Simulation summary

Task: estimate the r2SCAN ΔSCF on r2SCAN+rVV10 geometries result for a C atom (in C6H16HfN2; bonded to 3 H and C; one of 2 alike) of the adsorbed product of the step O-H* + O-Hf(NEtMe)3* → (O)2Hf(NEtMe)2* + HNEtMe (earlier: Hf(NEtMe)4 binds at O-H and loses NEtMe as HNEtMe) on hydroxylated hexagonal La2O3(0001) (10.0 OH/nm²) (coverage 0.83 per nm²) (remark: not checked against measurements; one of several forms of this termination; the surface is metastable, as it has a lower form; the product may have lower forms; a little less sure, as it converged slowly).
Answer: C 1s XPS chemical shift with respect to C bonded to 3 H and one C in gaseous tetrakis(ethylmethylamido)hafnium -1.52 eV and final-state (screening) part of the C 1s shift (relative to C bonded to 3 H and C in gaseous Hf(NEtMe)4) -0.84 eV

Q: What does r2SCAN+rVV10 give for wurtzite GaN with Zn on 16.7% of the cation sites and Ti on 16.7% of the cation sites ((0001) film at +2% biaxial strain, one quasi-random Ga32Zn8Ti8N48 cell)?
A: The mass per unit volume is 5.561 g/cm^3, the effective polar phonon frequency normal to the c axis is 505 cm-1 and the effective polar phonon frequency along the c axis is 469 cm-1.

Q: What does LAK on r2SCAN geometries give for an O atom (bonded to 1 In, 1 Ga and 1 Zn; 2.77 Å from the defect) at interstitial H (charge -1; as H on metal; nearest metals In at 1.8 Å, Zn at 2.1 Å, In at 2.8 Å, Ga at 3.1 Å and Zn at 3.3 Å) in melt-quenched amorphous InGaZnO4 (quench rate 270 K/ps) (remark: such values missed their lab check; a learned potential made the glass; usually not the lowest form at this charge; includes a lasting rearrangement of the glass)?
A: The ¹⁷O quadrupolar coupling constant C_Q is -3.00 MHz.

Q: What does r2SCAN on HSE06 geometries give for a Na interstitial (Na_i) in α-quartz silica (charge 0, spin 1/2, about C1 symmetry, nucleus: O with 2 Si at 1.60 to 1.61 Å, 3.75 Å from the atom with the most spin) (remark: this charge is never the stable one; in a test radical the isotropic part was over 25% off the all-electron value)?
A: The isotropic hyperfine interaction with the oxygen-17 nucleus is -13.4 MHz and the ¹⁷O axial hyperfine parameter b with A∥ = a + 2b is -1.07 MHz.

Task: estimate the LAK with a full core hole on r2SCAN geometries result for an O atom (neighbours Ga at 1.79 Å (which has 4 O), Ga at 1.79 Å (4 O)) in am-Ga2O3 (defect-free, quenched sample 2, 1 eV broadening, energy scale calibrated to ZnO's measured peak) (remark: not checked against measurements; a learned potential made the glass).
Answer: σ_peak (O K-edge absorption, 1st of 3 peaks) 1.19 Mb, peak absorption cross section at the oxygen K edge (2nd peak out of 3) 0.59 Mb and σ_peak (O K-edge XAS, peak 3 of 3) 0.45 Mb

Q: What does PBE0-D3(BJ)//ωB97X-D3(BJ) give for the metathesis reaction TaF5 + Al(CH3)2Cl → TaClF4 + Al(CH3)2F in the gas phase (remark: not checked against measurements)?
A: The ΔH of reaction at 298 K is 8.2 kJ mol⁻¹.

Task: estimate the optB88-vdW//r2SCAN+rVV10 result for the reaction OH* + BuSH → SBu* + H2O (BuSH = butanethiol) on TiN(111) + 1 ML O (next-layer N sites) + 1/3 ML H (on O) (0.93 nm² cell) (remark: r2SCAN+rVV10 missed its lab check on barriers).
Answer: reaction barrier from the adsorbed state 2.94 eV and ΔE‡ relative to the separated reactants 1.97 eV

Q: What does RPBE give for the jump of one solute V atom into a neighboring Ta vacancy in Ta (space group Im-3m) (2.86 Å jump with fractional vector 0.5, 0.5, 0.5) (remark: not checked against measurements; not relaxed in its magnetic state)?
A: The activation barrier for the jump is 0.60 eV.

Task: estimate the ωB97X-D3(BJ) result for gaseous ZnH(OH) (name: hydrido(hydroxo)zinc).
Answer: Hirshfeld charge of the zinc atom 0.47 e, Hirshfeld atomic charge of the terminal H on the Zn centre -0.15 e and Hirshfeld partial charge of the OH fragment -0.33 e

Q: What does r2SCAN + T-matrix and Boltzmann transport give for Si at the Al position (SiAl) in B3 aluminum antimonide (charge +1, no free-carrier scattering, 1e20 defects/cm³) (remark: this method missed its lab check on dopants that give free carriers)?
A: The κ_lat at 300 K with the defects modeled as pure mass disorder is 62.7 W/m-K.

Q: What does harmonic transition-state theory on rev-vdW-DF2 give for the reaction Ru(dmbd)(CO)* → Ru(dmbd)* + CO* on Al-terminated RuAl(100) (dmbd: 2,3-dimethylbutadiene) (remark: this method missed its lab check on barriers)?
A: The log10 k_fwd (s⁻¹) at 200 °C is -7.3, the log10 k_fwd (s⁻¹) at 300 °C is -3.8, the log10 k_fwd (s⁻¹) at 400 °C is -1.2 and the log10 of the reverse rate coefficient in s⁻¹ per surface site at 300 °C, for unit coverages of the reacting species is 8.5.

Task: estimate the PBEsol on HSE06 geometries result for a Si self-interstitial (Si_i) in diamond cubic silicon (charge +1, spin 1/2, about C3v symmetry, nucleus: Si with 4 Si at 2.35 to 2.38 Å, 3.06 Å from the atom with the most spin, mean of 3 alike) (remark: this charge is never the stable one).
Answer: N↑ − N↓ in the atom's Voronoi cell 0.021 electrons

Q: What does r2SCAN+rVV10//rev-vdW-DF2 give for an adlayer of CuCp on Al-terminated θ-CuAl2(001) (1.83 nm² cell) (remark: not checked against measurements)?
A: The average formation energy per adsorbate with respect to solid Cu, CH4 gas and H2 gas, 0.5 adsorbates/nm² is 6.01 eV, the average formation energy per adsorbate with respect to solid Cu, CH4 gas and H2 gas, 1.6 adsorbates/nm² is 5.97 eV, the average formation energy per adsorbate with respect to solid Cu, CH4 gas and H2 gas, 2.7 adsorbates/nm² is 5.92 eV and the average formation energy per adsorbate with respect to solid Cu, CH4 gas and H2 gas, 3.3 adsorbates/nm² is 6.09 eV.

Q: What does r2SCAN molecular dynamics give for one impact of a neutral 25 eV Ar atom on two-dimensional MoS2 monolayer (incident along the normal, aimed at a point 0.1 Å from the middle of the widest gap between the top atoms, on a line that passes 1.73 Å from S at the top and 1.87 Å from S at the top, slab at 0 K, depths below the host's highest atom, negative above it) (remark: one trajectory, not a mean)?
A: The potential energy gained by the system at time 1.2 fs is -0.02 eV, the potential energy gained by the system at time 7.1 fs is 0.15 eV, the potential energy gained by the system at time 13.1 fs is 1.20 eV, the potential energy gained by the system at time 19.3 fs is 4.82 eV, the potential energy gained by the system at time 26.5 fs is 11.09 eV and the potential energy gained by the system at time 39.1 fs is 16.18 eV.

Q: What does optB88-vdW//r2SCAN+rVV10 give for the reaction Ru(tmm)(CO)3 → Ru(tmm)(CO)2* + CO (Ru(tmm)(CO)3 = tricarbonyl(trimethylenemethane)ruthenium) on β-Si3N4(0001) slab carrying 6.0 OH and 6.0 NH surface groups per nm² (1.50 nm² cell) (remark: not checked against measurements; the slab has a lower form)?
A: The energy of the adsorbed products relative to the separated reactants is 0.46 eV, the ΔE, separated reactants → separated products is 0.71 eV and the energy required to desorb the gaseous product is 0.26 eV.

Q: What does HISS give for amorphous indium gallium zinc oxide (In:Ga:Zn = 1:1:2 in atomic ratio) with interstitial hydrogen (mean over sites) (remark: a learned potential made the glass; not checked against measurements; in r2SCAN it would probably ionise first at some sites)?
A: The easiest single-hop barrier for hydrogen migration among the metal cations, charge state -1 is 0.88 eV.